Simulation summary

compound  space group  system  theory  result
InAl₅P₅Sb  Cm, monoclinic  -  MACE-MPA-0 (machine-learned potential)  volume 23 Å³ per atom
FeCo₂Ni₉  P4/mmm, tetragonal  4 GPa  WC  density of states within about 0.4 eV of the Fermi level 1.222 states/eV per atom; spin polarisation near the Fermi level -70.58 %; largest spin moment on one atom 2.857 μB
CsNpCuS₃  Cmcm, orthorhombic  uniaxial ε_[010] = +3%, ε⊥ = 0  PBEsol  mean distance to the nearest neighbour 2.560 Å; shortest distance from S to its first shell of neighbours 2.276 Å; longest distance from S to its first shell of neighbours 2.649 Å
ordered CaSn₀.₅Ge₀.₅O₃  I4/m, tetragonal  -  r²SCAN  volume 11 Å³ per atom